When a parallel bilayer of boron phosphide on WS2 in AbA Ab stacking (stacking listed bottom to top, anions in uppercase, layers strained to a common in-plane lattice constant) is calculated with r2SCAN+rVV10 (remark: not checked against measurements), the energy relative to AbA Bc stacking is 44.90 meV per unit cell, the interlayer spacing between the facing atomic planes is 3.714 Å and the electrostatic potential step (vacuum above minus below) is 56.3 mV.